DFT results

With PBEsol, we obtain for calcium gold oxide (CaAuO2) (space group Cmmm) a lowest optical phonon at the zone centre (negative if imaginary) of 46.13 cm⁻¹.

Calculations on lead tin sulfide (Pb7SnS8) (space group Fm-3m) with MACE-MPA-0 (machine-learned potential) yield a volume of 27.0 Å³ per atom.

With PBEsol, we obtain for Sc6Ga2N (space group Fm-3m) a density of states within about 0.2 eV of the Fermi level of 0.817 states/eV per atom, a shear modulus (Hill average) of 58.80 GPa, a Young's modulus (Hill average) of 143.5 GPa, an elastic constant C11 of 148.5 GPa, an elastic constant C12 of 54.05 GPa and an elastic constant C44 of 68.10 GPa.

Calculations on AgCu3Al3 (space group R3m) with MACE-MPA-0 (machine-learned potential) yield a volume of 14.5 Å³ per atom.